According to r²SCAN, chromium on the gallium site in zincblende gallium(III) nitride (F$\bar{4}$3m) (3.7% Cr doping) has a length of lattice vector a of 4.501 Å, an average of the 4 shortest interatomic distances from the doping site of 1.954 Å and a volume change per atom of 0.199 %.

At the AM05 level, a neutral platinum monovacancy (4-fold site) in Ca$_2$RuPt$_3$Si$_4$ (P$\bar{4}$m2) (vs. pure elements, 40 atoms/cell) (remark: doubtful: it includes the strain energy of another functional's geometry) shows a formation energy of 3.61 eV.

According to OFR2, a neutral Sb-on-Te antisite (next to 3 Sb and 3 Sn) in SnSbTe3 (P-1) (30-atom cell) has a density of states within about 0.4 eV of the Fermi energy of 0.450 states/eV per atom.

At the PBEsol level, Ti$_6$RhCu (I4/mmm) shows a lowest zone-center optical phonon frequency (negative if imaginary) of 120.6 cm-1.

At the SevenNet-l3i5 (machine-learned potential) level, Sr$_2$Sn$_3$O$_8$ (C2/m) shows a bulk modulus K of 101 GPa.

At the HSE06 level, a (100)-oriented surface of Rb$_2$KOCl (Cmcm) (film 4.1 angstroms in thickness) shows a specific surface energy of 0.17 J/m2.

According to HISS+SOC, a sheet of HfZrS4 (C2/c) (1 layer) has a calculated minimum direct band gap of 2.407 eV.

At the r²SCAN level, a (010)-oriented surface of TiVO$_4$ (P2$_1$/m) (film 7.3 angstroms in thickness) shows an E$_{vac}$ − E$_{CBM}$ of 4.80 eV.

According to PBEsol, a neutral tungsten-on-tellurium antisite in a sheet of WSTe (supercell of 48 atoms) (remark: doubtful) has an E$_{vac}$ − E$_{CBM}$ of 4.84 eV.

According to HSE06, Ta$_2$WMo$_3$N$_4$ (P4mm) (remark: doubtful: it includes the strain energy of another functional's geometry) has a ΔH$_f$ of -0.60 eV/atom.

At the r²SCAN level, Ba$_{12}$Al$_2$Zn (I4/m) shows a volume per atom of 52.2 Å³ per atom.

According to HSEsol, a neutral selenium monovacancy (next to 1 Sn and 2 Ti) in a sheet of ZrTi$_2$SnSe$_8$ (supercell of 24 atoms) (remark: doubtful) has a valence band maximum below the vacuum level of 6.07 eV.

According to LDA, a (001)-oriented surface of orthorhombic perovskite calcium iridate (film 5.3 angstroms in thickness) has a density of states within about 0.2 eV of the Fermi energy of 0.654 states/eV per atom.

At the r2SCAN+D3(BJ) level, As3PTe6 (Cm) shows a ΔH$_f$ of 0.06 eV/atom.

According to HSE06, Na$_2$IrO$_4$ (C2/m) has a magnetic moment of 0.14 μ_B/atom.

At the r²SCAN level, a (100)-oriented surface of CrCo$_3$ (I4/mmm) (film 3.5 angstroms in thickness) shows a density of states within about 0.2 eV of the Fermi energy of 0.842 states/eV per atom, a spin polarization near the Fermi level of -45.89 % and a maximum site-projected spin moment of 3.835 μ_B.

According to PBEsol, Y$_2$Ni$_4$Ga$_3$Si (P$\bar{4}$m2) has a density of states within about 0.4 eV of the Fermi energy of 0.628 states/eV per atom.

According to PBEsol, Ta$_5$VCrGa (Pmm2) has a magnetic moment of 0.07 μ_B/atom.

According to PBEsol, ordered TaAs$_{0.4}$P$_{0.6}$ (P$\bar{6}$m2) has a density of states within about 0.4 eV of the Fermi energy of 0.183 states/eV per atom.

According to PBEsol, a neutral aluminum-on-gallium antisite in ordered Ga$_{0.25}$Al$_{0.75}$N (I$\bar{4}$2m) (vs. pure elements, 40 atoms/cell) has a formation energy of -1.72 eV.

According to v2-sregTM, a neutral arsenic monovacancy (site 4 of 5) in Al$_8$PAs$_5$Sb$_2$ (Cm) (supercell of 32 atoms) (remark: doubtful) has a net μ$_{spin}$ per cell of 0.144 μ_B and a maximum site-projected spin moment of 0.019 μ_B.

According to r²SCAN, molybdenum on the tantalum site in TaCo$_7$ (Fm$\bar{3}$m) (1 out of 4) has a substitutional energy of 1.12 eV.

At the r²SCAN level, a (100)-oriented surface of barite-type barium chromate(VI) (film 9.0 angstroms in thickness) shows a valence band maximum below the vacuum level of 5.77 eV.

At the N12 level, Ba substituting for Cs in Cs2AgAuTe2 (P-6m2) (1 in 8) shows a substitutional energy of -0.14 eV.

According to PBEsol, a neutral Y vacancy (next to 3 As and 3 Te) in Y8As3Te4Se (R-3m) (32-atom cell, from the pure elements) (remark: doubtful) has a formation energy of 2.57 eV.

According to PET-OMat-S (machine-learned potential), ScCuIn (P6$_3$/mmc) has a ΔH$_f$ of -0.33 eV/atom.

At the PET-MAD-S 1.6 (machine-learned potential) level, Si substituting for Sn (site 4 of 4) in Au5Cu3Sn8 (P-3m1) (1 in 24) shows a substitutional energy of 0.72 eV.

According to MACE-MPA-0 (machine-learned potential), a (110)-oriented surface of Fe$_3$Co$_2$Pt$_4$Ni (Pmm2) (film 6.4 angstroms in thickness) has a specific surface energy of 1.76 J/m2.

At the r²SCAN level, a (100)-oriented surface of CaMg$_2$Zn$_9$ (C2/m) (film 12.7 angstroms in thickness) shows a specific surface energy of 1.01 J/m2.

According to r²SCAN, hafnium on the scandium site in ScRhGe (Pnma) (1 out of 8) has a substitutional energy of 0.43 eV.

At the HSE06 level, a (11$\bar{2}$0)-oriented surface of ordered In$_{0.25}$Al$_{0.75}$Sb (R3m) (film 8.8 angstroms in thickness) shows a ⟨d$_{NN}$⟩ of 2.677 Å, a slab thickness between the outermost nuclei of 7.668 Å and a shortest interatomic distance d$_{min}$ of 2.646 Å.

At the rev-vdW-DF2 level, Sc$_2$Pt$_3$CuSi$_4$ (P$\bar{4}$m2) shows a density of states within about 0.4 eV of the Fermi energy of 0.454 states/eV per atom.